* cubic Mo [Im3̄m], unsupported (110) film with a thickness of 2.9 nm, made, 13 atomic layers, with 7.1 F atoms/nm² adsorbed in an ordered layer on the top face, 300 K, current along [001]: RPBE on rescaled r2SCAN geometries (remark: not checked against measurements) ballistic conductance per width 39.0 G₀/nm, ballistic conductance per cross-sectional area 1.04 ×10¹⁵ S/m², ratio to the bulk's ballistic conductance per area 0.831, ratio to the bulk's conductivity (at the same constant relaxation time) 0.691, ratio to the clean film's ballistic conductance (along the same crystal direction) 0.813
* an O vacancy near the interface of SiO2 on Si0.5Ge0.5(001) strained to Si, 0.9 Å into the Si0.5Ge0.5 from interface 1, total charge 0, reaction: Si-Si + H2O → Si-OH + H-Si: DFT (r2SCAN) (remark: one path at one site in one model; the bonds that change differ from those named; the reactants have a lower arrangement; only H's modes are counted, with one too many at the saddle; not checked against measurements) zero-point correction to the forward barrier (with hydrogen) -0.055 eV, zero-point correction to the forward barrier (with deuterium) -0.039 eV, zero-point correction to the reverse barrier (with hydrogen) 0.051 eV, zero-point correction to the reverse barrier (with deuterium) 0.036 eV, zero-point correction to the reaction energy (with hydrogen) -0.105 eV, zero-point correction to the reaction energy (with deuterium) -0.075 eV
* the reaction Ru(Me-amd)2(CO)2* → Ru(Me-amd)2(CO)* + CO* on Al-terminated RuAl(100) precovered with 14.9 Al per nm², 1.61 nm² cell, Me-amd: N,N'-dimethylacetamidinate: harmonic transition-state theory on RPBE//rev-vdW-DF2 (remark: the saddle has no imaginary mode on a rigid slab; the surface itself rearranges; the layer is metastable; an earlier saddle may be higher; may be too fast, as any rise to the separated fragments isn't counted) log10 of the reaction probability per collision from the gas (300 °C) -29.6
* a-Si₃N₄ surface at coverages of 4.3 nm⁻² for NH₂ and 4.3 nm⁻² for NH, C atom (in a molecule with no bond to the surface; bonded to H and 2 C) of intact adsorbed hexafluoroacetylacetone (enol), coverage 0.86 per nm²: r2SCAN+rVV10 (remark: one small patch, and a learned potential made the glass; the surface is metastable, as it has a lower form; at best metastable, as a reacted form is lower) bond length C-H 1.08 Å, shortest bond length C-C 1.36 Å, longest bond length C-C 1.43 Å, height above the adsorbate-free surface's top heavy atom 1.0 Å
* an In vacancy near the interface of Al2O3 on In-terminated InP(001), 6.5 Å into the InP from interface 1, the upper cation-terminated (001) face of InP against Al2O3, at a site bonded to 4 P: hybrid DFT (HSE06) (remark: one site in one model; a metastable level; the defect moves or rebonds away from this site; this method missed its lab check; includes rebonding) vertical level above valence band of InP (charge -2 to -1) 0.44 eV, relaxation energy after the vertical transition (charge -2 to -1) 0.53 eV, mass-weighted displacement ΔQ between the charge states (-1/-2) 16.9 amu^½ Å
* bare rutile GeO₂(110), ordered monolayer of the carboxylic acid C19H38O2 (R-COOH → RCOO* + H*, R = octadecyl, H* on a surface anion): optB88-vdW on rev-vdW-DF2 geometries (remark: not checked against measurements; sensitive to the slab's thickness; a small difference, which magnifies errors) reaction energy per added molecule (on going from 2.80 to 3.74 per nm², negative if favourable) -4.2 eV, reaction energy per added molecule (on going from 3.74 to 4.20 per nm², negative if favourable) -2.0 eV
* H-terminated Ge(001)-(2×1), reaction Si2H6(g) + H* → Si2H5* + H2(g) (exchange with a surface group; the molecule's Si atom gives one of its own H atoms to the leaving group, and takes the surface's) at a surface Sn atom next to Ge, 2.56 nm² cell: transition-state theory on r2SCAN+rVV10 (remark: not checked against measurements) log10 of the rate of crossing the barrier in s⁻¹ (from the gas at 1 Torr, per free site, 300 °C) -12.6, log10 of the rate of crossing the barrier in s⁻¹ (from the gas at 1 Torr, per free site, 400 °C) -10.1, log10 of the rate of crossing the barrier in s⁻¹ (from the gas at 1 Torr, per free site, 500 °C) -8.3, log10 of the rate constant of crossing the barrier in s⁻¹ (from the adsorbed state, 300 °C) -4.5, log10 of the rate constant of crossing the barrier in s⁻¹ (from the adsorbed state, 400 °C) -1.8, log10 of the rate constant of crossing the barrier in s⁻¹ (from the adsorbed state, 500 °C) 0.3
* one N atom interacting with a free-standing 1H-WS₂ monolayer containing one V_S on its top face, where it lands from above: rev-vdW-DF2 on r2SCAN+rVV10 geometries net spin moment 1 μB
* a-In–Ga–Zn–O with cation ratio In:Ga:Zn = 10:1:1, In atom (bonded to 6 O; 3.97 Å from the defect) at an O vacancy with one H 3.3 Å away (charge -1; as H on metal; the missing O was bonded to 2 Ga and 1 Zn; the metals nearest to the vacant site are Ga at 1.6 Å, In at 2.0 Å, Ga at 2.2 Å, Zn at 3.3 Å and In at 3.7 Å): DFT (r2SCAN) (remark: not checked against measurements; a learned potential made the glass; it may ionize in a larger cell; metals trap two of the electrons, and in HSE06 such forms are almost never as stable as charge +1; includes a lasting rearrangement of the glass; without the cell's charged background, about 0.2 eV higher per unit of positive charge; with the core hole its sign may differ) initial-state In 1s binding-energy shift (relative to its element's mean in the defect-free film) -0.62 eV, initial-state In 1s binding-energy shift (relative to the same atom without the defect) 0.25 eV
* one Cl atom on free-standing monolayer h-BN with a single N vacancy, the relaxed defect's two sides differ, and one is called the upper: r2SCAN+rVV10 (remark: r2SCAN+rVV10 missed the one such barrier measured) energy relative to the free atom (at the transition state for passing through) 0.61 eV, energy relative to ½ Cl2 (at the transition state for passing through) 1.90 eV, energy relative to an adatom on the pristine sheet (at the transition state for passing through) 1.24 eV
* In₂O₃ (amorphous), O atom (bonded to 3 In; 3.27 Å from the defect) at interstitial H (charge -1; as a hydroxyl; nearest metals In at 2.6 Å, In at 2.7 Å, In at 2.8 Å, In at 3.5 Å and In at 3.6 Å): DFT (r2SCAN) (remark: not checked against measurements; a learned potential made the glass; the structure isn't a minimum in HSE06; it may ionize in a larger cell; metals trap two of the electrons, and in HSE06 such forms are almost never as stable as charge +1; includes a lasting rearrangement of the glass; without the cell's charged background, about 0.2 eV higher per unit of positive charge; with the core hole its sign may differ) initial-state O 1s binding-energy shift (relative to its element's mean in the defect-free film) -0.46 eV, initial-state O 1s binding-energy shift (relative to the same atom without the defect) 0.23 eV
* O vacancy with 2 N in place of 2 O beside it near the interface of Al2O3 on GaN(0001), 0.8 Å into the amorphous Al2O3 from interface 1, the Ga face, (0001), of GaN against Al2O3: hybrid DFT (HSE06) (remark: one site in one model; a lower structure may be missing; the defect moves or rebonds away from this site; includes a wider rearrangement of the stack; not checked against measurements) passivation reaction energy (negative if exothermic) exchanging atoms with N2 molecules and O2 molecules (Fermi level at mid-gap of GaN) 6.60 eV